We ran DFT (PBE) on SnO2 [P42/nmc] and found that its calculated Eg is 1.12 eV. Experiment gives SnO2 (P42/mnm) a band gap of 3.6 eV (n-type).

We ran DFT (PBEsol) on TiSiC2 [R3m] and found that its calculated Eg is 1.22 eV.

We ran DFT (r2SCAN) on Cu₂MoTi [P4mm] and found that its calculated Eg is 0.00 eV.

We ran DFT (PBEsol) on Ru₂Sr₃O₅Br₂ [I4/mmm] ((001) biaxial strain, ε∥ = +3%, ε⊥ = 0) and found that its calculated Eg is 0.00 eV.

When Zn₃BeTe₄ [Cm] is calculated with PBE0@PBE, the calculated Eg is 3.14 eV.

We ran hybrid DFT (HSE06) on Sn₂Pb₄Sb₂O₁₃ [Imm2] and found that its calculated Eg is 2.36 eV.

We ran hybrid DFT (HSE06) on AlTi₃N [Pm3̄m] (uniaxial strain ∥ [110]: +1.5%) and found that its calculated Eg is 0.00 eV.

We ran r²SCANh on ordered Ba₀.₅Sr₀.₅TiO₃ [R3m] and found that its calculated Eg is 3.35 eV. Experimentally, Ba0.5Sr0.5TiO3 (alloy, Pm-3m) has an optical gap of 3.2 eV (film, spin-coated at 8000 rpm on Si, annealed at 850 C, Tauc plot from reflectance).

When AlB3N4 [P-6m2] is calculated with GW (G₀W₀@PBE), the calculated Eg is 4.71 eV.

We ran DFT-LDA on MnCd₂Te₃ [Cm] and found that its calculated Eg is 1.12 eV.

When GaCu₂ScO₄ [P312] (under biaxial strain of -1.5% in the (0001) plane) is calculated with DFT (PBEsol), the calculated Eg is 1.63 eV.

We ran r²SCAN+D3(BJ) on WSTe [Cm] and found that its calculated Eg is 1.00 eV.